Simulation summary

HSE06 hybrid DFT gives monoclinic GaAlInSbAs2 (C2) (remark: doubtful: it includes the strain energy of another functional's geometry) an InAl2SbAs2–InGa2SbAs2 mixing energy (Imm2 endmembers as reference) of 1.524 meV/atom.